Computed values

formula, space group, system, functional, result, lab value
wurtzite AlAs, P63mc, temperature: 300, r2SCAN, "LTC in the direction of easiest heat flow at 300 K from the phonon Boltzmann equation at the r2SCAN level 85.66 W m-1 K-1; isotope-pure κph at T = 300 K, averaged over directions (BTE, r2SCAN) 85.21 W m-1 K-1; 4ph scattering rate Γ_4ph normalised by the total rate for heat-carrying modes at 300 K (BTE with r2SCAN force constants) 19.2 %; Λ at κ_cum/κL = 0.5 (r2SCAN phonon BTE, 300 K) 335.7 nm; a-axis lattice thermal conductivity at 300 K (r2SCAN, phonon BTE) 85.66 W m-1 K-1; r2SCAN lattice thermal conductivity κL in the b direction at 300 K from the phonon Boltzmann equation 85.66 W m-1 K-1", "AlAs (zincblende, F-43m): thermal conductivity 91 W/(m K) (298 K)"
LaGeAsO6, "P-6c2, No. 188", -, r2SCAN, mean atomic volume 12 Å3/atom, -